Computed values

AlN(10-10), with one NH2 on each top Al and one H on each top N, band of the Al-N stretch of NH bonded to Al and Hf (mixed with the motion of the slab's own bonds; one mode per cell) at the reacting site after the step N-H* + Hf(NMe2)4 → N-Hf(NMe2)3* + HNMe2, 0.9 nm² cell; PBEsol (remark: not checked against measurements; the product may have lower forms; rough, from few k-points); total in-plane IR intensity per cell (both components added) 120 km/mol
Si(100)-(2×1), with one H on each dimer atom, band of the Si-Cl stretch of Cl bonded to Si (mixed with the Si-Si stretch of Si bonded to three Cl and Si; one mode per cell) at the reacting site after the step Si-H* + SiCl4 → Si-SiCl3* + HCl, 1.2 nm² cell; r2SCAN+rVV10 (remark: not checked against measurements; this method's intensities are noisy on Si and Ge, and weak ones by twofold or more; the product may have lower forms); IR intensity per cell from the dynamic dipole normal to the surface 25 km/mol
amorphous SiO2 with 4.1 OH per nm², band of the symmetric Si-Cl stretch of Cl bonded to Si (mixed with the skeletal bend at Si bonded to C, two Cl and O; one mode per cell) at the reacting site after the step O-H* + Si(nPr)Cl3 → O-Si(nPr)Cl2* + HCl, 1.5 nm² cell; PBEsol (remark: not checked against measurements; one small patch, and a learned potential made the glass; the product may have lower forms; less sure, as it couples to atoms that were held); IR intensity per cell from the dynamic dipole normal to the surface 6.2 km/mol
β-Si₃N₄(0001) with 6.0 NH₂/nm² and 6.0 NH/nm², band of the scissor of NH2 bonded to N (mixed with the wag of NH2 bonded to N; one mode per cell) at the reacting site after the step N-MoF5* + N2H4 → N-MoF4(NHNH2)* + HF (earlier: MoF6 binds at N-H and loses F as HF; one surface proton had also moved), 1.5 nm² cell; rev-vdW-DF2 (remark: not checked against measurements; the product may have lower forms); IR intensity per cell from the dynamic dipole normal to the surface 13 km/mol
otherwise clean GaN(10-10), band of the bend of NH bonded to three Ga (2 modes per cell) at the reacting site before the step H* + H* → H2(g) (at two bonded surface atoms (Ga-H and N-H)), 1.3 nm² cell; rev-vdW-DF2 (remark: not checked against measurements); IR intensity per cell from the dynamic dipole normal to the surface 5.8 km/mol
Ge(100)-(2×1) surface made up of H–Ge–Ge–OH dimers with all OH groups on one side of the row, band of the Ge-O stretch of O bonded to Ge and Hf (mixed with the Hf-O stretch of O bonded to Ge and Hf; the higher in wavenumber of 2 such; one mode per cell) at the reacting site after the step O-H* + Hf(NMe2)4 → O-Hf(NMe2)3* + HNMe2, 1.3 nm² cell; r2SCAN+rVV10 (remark: not checked against measurements; this method's intensities are noisy on Si and Ge, and weak ones by twofold or more; the product may have lower forms); IR intensity per cell from the dynamic dipole normal to the surface 230 km/mol
hydroxylated monoclinic HfO2(-111), with 2.3 terminal OH and 2.3 bridging OH per nm², band of the O-H stretch of hydrogen-bonded OH bonded to two Hf (the highest in wavenumber of 3 such; one mode per cell) at the reacting site after the step (O)2HfCl2* + H2O → (O)2HfCl(OH)* + HCl (earlier: HfCl4 binds at O-H and loses Cl as HCl, then the grafted group loses Cl as HCl to another O-H), 1.3 nm² cell; PBEsol (remark: not checked against measurements; the product may have lower forms); IR intensity per cell from the dynamic dipole normal to the surface 67 km/mol
adsorbate-free Ru(0001), band of the bend of CH bonded to two C and Ru (the 6th highest in wavenumber of 7 such; 2 modes per cell) at the reacting site after the step aniline → NHPh* + H* (aniline dissociates at a bond to H), 1.0 nm² cell; PBEsol (remark: not checked against measurements; the product may have lower forms); IR intensity per cell from the dynamic dipole normal to the surface 0.2 km/mol
clean Si0.25Ge0.75(001)-2×1, band of the Si-Si stretch of SiH2 bonded to two Si (mixed with the Si-Si stretch of SiH3 bonded to Si; motion of the slab's own bonds; one mode per cell) at the reacting site after the step Si2H6(g) → Si2H5* + H* (at the two atoms of one dimer (bare Si and bare Si)), 2.5 nm² cell; PBEsol (remark: not checked against measurements; the product may have lower forms); IR intensity per cell from the dynamic dipole normal to the surface 1.8 km/mol
(11-20)-oriented 4H-SiC with hydrogen surface termination outside the reaction site, band of the antisymmetric deformation of SiH3 bonded to C (the higher in wavenumber of 2 such; one mode per cell) at the reacting site after the step SiH4(g) → SiH3* + H* (at two bonded surface atoms (bare Si and bare C)), 1.1 nm² cell; PBEsol (remark: not checked against measurements; the product may have lower forms); IR intensity per cell from the dynamic dipole normal to the surface 0.5 km/mol
diamond (111) face with all top-layer carbon atoms singly terminated by hydrogen, band of the antisymmetric Si-C stretch of CH3 bonded to Si (mixed with the rock of CH3 bonded to Si; 2 modes per cell) at the reacting site after the step C-H* + SiMe3(NMe2) → C-SiMe3* + HNMe2, 0.9 nm² cell; r2SCAN+rVV10 (remark: not checked against measurements; the product may have lower forms); IR intensity per cell from the dynamic dipole normal to the surface 0.0 km/mol
adsorbate-free α-Al₂O₃(0001), band of the Al-N stretch of N bonded to Al and two C (mixed with the motion of the slab's own bonds; one mode per cell) at the reacting site after the step SiMe3(NMe2) → SiMe3* + NMe2*, 1.4 nm² cell; rev-vdW-DF2 (remark: not checked against measurements; the product may have lower forms); IR intensity per cell from the dynamic dipole normal to the surface 11 km/mol